First-principles data

DFT (PBEsol) run on SrCa3Cl4Br4 [Cm] finished: static dielectric constant κ = 6.9
r2SCAN meta-GGA run on Zn3HgW2O8 [P1], +1.2% uniaxial strain along [001] finished: static dielectric constant κ = 18.7
DFT (PBEsol) run on LiScSe2 [P-3m1] finished: static dielectric constant κ = 21.4
r²SCAN+D3(BJ) run on Sc3In3Ga2N8 [P2/m] finished: static dielectric constant κ = 61.3
DFT (PBEsol) run on Mg3HfZrTiN6 [C2] finished: static dielectric constant κ = 130.4
r2SCAN meta-GGA run on CaBi2S2O2 [Cm] finished: static dielectric constant κ = 21.8
DFT-LDA run on NaGaO2 [R-3m], +3% biaxial strain in the (0001) plane finished: static dielectric constant κ = 12.1
DFT (PBEsol) run on Cs2Li3I5 [C2/m] finished: static dielectric constant κ = 8.9
DFT (PBEsol) run on K4SiCN4 [C2/m] (remark: doubtful) finished: static dielectric constant κ = 8.3
r2SCAN meta-GGA run on Ca4Po3Te [Pm-3m], +1.2% biaxial strain in the (001) plane finished: static dielectric constant κ = 13.0
r²SCAN+D3(BJ)-ATM run on FrCs3At4 [Im-3m] finished: static dielectric constant κ = 7.0
DFT (PBEsol) run on ZnGeO3 [R-3], on the lattice of ZnHfO3 (remark: doubtful) finished: static dielectric constant κ = 58.5
DFT (PBEsol) run on Ba2LaTaO6 [R-3], -1% biaxial strain in the (0001) plane finished: static dielectric constant κ = 66.4; vs experiment: unstrained Ba(La0.5Ta0.5)O3 (alloy): static permittivity 37 (ceramic, microwave frequency)
DFT (PBEsol) run on Li2BaSrAs2 [P-3m1] (remark: doubtful) finished: static dielectric constant κ = 28.5
r2SCAN meta-GGA run on NaLi3Sr2Te4 [Cm] finished: static dielectric constant κ = 9.4
r2SCAN meta-GGA run on CaCdSn3O8 [Cm] finished: static dielectric constant κ = 9.7